the study of adsorption in HSE06+D4 (starting from r2SCAN+rVV10's structures) run on potassium copper zirconium sulfide (KCuZrS₃) [Cmcm], (130)-oriented surface finished: adsorption energy of H by HSE06+D4 = 0.65 eV
r2SCAN+rVV10 run on BaMnAsF [P4/nmm] finished: energy of formation = -2.2 eV/atom
r2SCAN+U run on LaFeTeO₆ [P-31c], (10-13)-oriented surface (remark: perhaps lowered by a distortion) finished: surface energy = 1.1 J/m2
r2SCAN run on intermetallic GdPdCu₄ [F-43m] finished: volume = 15 Å³/atom
r2SCAN+U+rVV10 run on Bi2NiMnO6 [C2/c] finished: density = 8.99 g/cm³, energy above competing phases = -1 meV/atom
r2SCAN run on strontium chromium fluoride (SrCrF₄) [I4/mcm] (remark: the magnetic order is undecided) finished: largest atomic moment = 3.04 μB, magnetisation = 0.53 T, lead of parallel spins over the best other order = 0.0 meV per magnetic atom
r2SCAN run on C15 ZrCo₂ [Fd-3m], (331)-oriented surface finished: surface energy = 2.3 J/m2
HSE06 run on InOF (indium oxyfluoride) [Fddd] finished: energy of formation = -2.1 eV/atom